r²SCAN gives an O atom (bonded to 1 In and 2 Zn; to 1 In and 3 Zn without the defect; 1.77 Å from the defect) at an O vacancy holding two H (charge +2; as one H on metal and a hydroxyl; the missing O was bonded to 3 In and 1 Ga; nearest metals In at 2.1 Å, In at 2.2 Å, Ga at 2.3 Å, In at 2.4 Å and Ga at 3.4 Å) in amorphous InGaZnO4 (a-InGaZnO4) (remark: not checked against measurements; a learned potential made the glass; without the cell's charged background, about 0.2 eV higher per unit of positive charge; with the core hole its sign may differ) an O 1s binding energy shift in the initial-state approximation, relative to the O mean in the pristine film of -0.39 eV and an initial-state contribution to the O 1s binding energy shift, referenced to the same atom with no defect present of -0.14 eV.